With DFT (r2SCAN), we obtain for Ba2IrH4 (space group I4/mmm) a magnetic moment of 0.00 μB/atom.
Calculations on Li4Zn2(CN2)2C (space group I-4m2) with DFT (r2SCAN) yield a magnetic moment of 0.00 μB/atom.
With r²SCAN+rVV10, we obtain for KBi2CuS4 (space group C2/m) a magnetic moment of 0.00 μB/atom.
With DFT (r2SCAN), we obtain for Na6HgC48 (space group P-3m1) a magnetic moment of 0.00 μB/atom.
With DFT (PBE), we obtain for Ac2Rh3Zn (space group R-3m) a magnetic moment of 0.00 μB/atom.
Calculations on Y2NbRu3 (space group P63/mmc) with DFT (r2SCAN) yield a magnetic moment of 0.00 μB/atom.
Calculations on LuYB4 (space group P6/mmm) with DFT (r2SCAN) yield a magnetic moment of 0.00 μB/atom.
Calculations on Ta2AuBe2 (space group Immm) with DFT (r2SCAN) yield a magnetic moment of 0.00 μB/atom.
With rev-vdW-DF2, we obtain for GeIBr (space group Pmmn) a magnetic moment of 0.00 μB/atom.
Calculations on CsHgSiTe3 (space group P-1) with DFT (PBEsol) yield a magnetic moment of 0.00 μB/atom.
With DFT (r2SCAN), we obtain for Ba2Ni3P3H (space group P4/mmm) a magnetic moment of 0.00 μB/atom.
Calculations on Li2H (space group P-3m1) with optB86b-vdW yield a magnetic moment of 0.00 μB/atom.
Calculations on NaLiPb2F6 (space group R3) with DFT (r2SCAN) yield a magnetic moment of 0.00 μB/atom.
Calculations on CaSnN2 (space group R-3m) with r²SCAN+rVV10 yield a magnetic moment of 0.00 μB/atom.
With rev-vdW-DF2, we obtain for CsNa2BAs2 (space group I4/mmm) a magnetic moment of 0.00 μB/atom.
With r²SCAN+rVV10, we obtain for AgPbSeF (space group P4/nmm) a magnetic moment of 0.00 μB/atom.
Calculations on Ag2HgAl2Se5 (space group Cm) with DFT (r2SCAN) yield a magnetic moment of 0.00 μB/atom.
Calculations on MgSeO4 (space group Cmcm) with r²SCAN+rVV10 yield a magnetic moment of 0.00 μB/atom.
With r²SCAN+rVV10, we obtain for KSrTa2O6 (space group P4/mmm) a magnetic moment of 0.00 μB/atom.
Calculations on calcite CaCO3 (space group R-3c) with DFT (r2SCAN) yield a magnetic moment of 0.00 μB/atom.
With DFT (r2SCAN), we obtain for Hf2RuPdSn2 (space group P-4m2) a magnetic moment of 0.00 μB/atom.
Calculations on Pb2Bi2SiO4(PO4)2 (space group I212121) with r²SCAN+rVV10 yield a magnetic moment of 0.00 μB/atom.
Calculations on Ba2CaF6 (space group Immm) with DFT (r2SCAN) yield a magnetic moment of 0.00 μB/atom.
With r²SCAN+rVV10, we obtain for TiO(SeO4) (space group P21/c) a magnetic moment of 0.00 μB/atom.
With DFT (PBE), we obtain for W2Ru2Al11 (space group P-1) a magnetic moment of 0.00 μB/atom.
With DFT (r2SCAN), we obtain for W2ReSi2 (space group I4/mmm) a magnetic moment of 0.00 μB/atom.
With DFT (r2SCAN), we obtain for LiZn2 (space group I4/mmm) a magnetic moment of 0.00 μB/atom.
With DFT (PBEsol), we obtain for Li3ZrP2 (space group P-3m1) a magnetic moment of 0.00 μB/atom.
With r²SCAN+rVV10, we obtain for BaSbI (space group P4/nmm) a magnetic moment of 0.00 μB/atom.
With DFT (r2SCAN), we obtain for ScNiAsH (space group P-6m2) a magnetic moment of 0.00 μB/atom.
With DFT (r2SCAN), we obtain for CsPt3Pb4 (space group R-3m) a magnetic moment of 0.00 μB/atom.
With DFT (r2SCAN), we obtain for Cu3SbTe4 (space group I-42m) a magnetic moment of 0.00 μB/atom.